| Crystal | Symmetry | System | Theory | Theoretical bandgap energy [eV] |
|---|---|---|---|---|
| Cu4Zn2Sn2Se7S | P1 | at 4.5 gigapascals | HSE06 | 0.91 |